Simulation summary

Formula  Case  Functional  Sb–Br Wiberg bond index  Lowest Sb–OH Wiberg bond index  Maximum Sb–OH Wiberg bond index  Wiberg index of the antimony–water bond
[SbBr(OH)$_{2}$(H$_{2}$O)] dissolved in water  seesaw, singlet  ωB97M-V/SMD//B3LYP-D4 with no outer waters  0.64  0.70  0.71  0.21